Simulation summary

[GGA-PBEsol] Ti₃MnPd₄ (110) [P4/mmm], t_film = 8.7 Å: surface energy γ = 2.00 J m⁻²